Simulation summary

Task: estimate the r2SCAN result for TiV2B2 (space group P4/mbm).
Answer: resistivity times mean free path along worst axis 11.1 ×10⁻¹⁶ Ω m²

Q: What does r²SCAN+rVV10 give for Pa2NiBi4 (space group #115)?
A: The resistivity times mean free path along worst axis is 128 ×10⁻¹⁶ Ω m².

Task: estimate the r²SCAN+rVV10 result for Th4SiPTe2 (space group #10).
Answer: resistivity times mean free path along worst axis 42.4 ×10⁻¹⁶ Ω m²

Task: estimate the r2SCAN result for Y2NbNi9 (space group #123).
Answer: resistivity times mean free path along worst axis 34.8 ×10⁻¹⁶ Ω m²

Q: What does r2SCAN give for La3PdPt2In3 (space group #189)?
A: The resistivity times mean free path along worst axis is 25.2 ×10⁻¹⁶ Ω m².

Task: estimate the r2SCAN result for Ta3NbRu (space group #12).
Answer: resistivity times mean free path along worst axis 18.7 ×10⁻¹⁶ Ω m²

Q: What does r2SCAN give for TiTaCrRu (space group #99)?
A: The resistivity times mean free path along worst axis is 14.3 ×10⁻¹⁶ Ω m² and the spin polarisation of current is -33 %.

Q: What does r²SCAN+rVV10 give for AgIn4SnSe8 (space group #160)?
A: The resistivity times mean free path along worst axis is 71.0 ×10⁻¹⁶ Ω m².

Task: estimate the r2SCAN result for CaNiIn5 (space group P4/mmm).
Answer: resistivity times mean free path along worst axis 18.1 ×10⁻¹⁶ Ω m²

Task: estimate the r2SCAN result for Y6Cu5Ag (space group #65).
Answer: resistivity times mean free path along worst axis 14.0 ×10⁻¹⁶ Ω m²

Task: estimate the r²SCAN+rVV10 result for Bi2CuSnSe5 (space group #36).
Answer: resistivity times mean free path along worst axis 60.3 ×10⁻¹⁶ Ω m²

Task: estimate the r2SCAN result for Au2AgGa (space group #123).
Answer: resistivity times mean free path along worst axis 11.6 ×10⁻¹⁶ Ω m²

Task: estimate the r2SCAN result for ScHfIn2 (space group #65).
Answer: resistivity times mean free path along worst axis 22.2 ×10⁻¹⁶ Ω m²

Task: estimate the r2SCAN result for Ca3LaAl8 (space group #156).
Answer: resistivity times mean free path along worst axis 18.5 ×10⁻¹⁶ Ω m²

Q: What does r2SCAN give for Cr2C (space group #58)?
A: The resistivity times mean free path along worst axis is 132 ×10⁻¹⁶ Ω m².

Task: estimate the r2SCAN result for Hf4NiCu (space group P4/mmm).
Answer: resistivity times mean free path along worst axis 30.4 ×10⁻¹⁶ Ω m²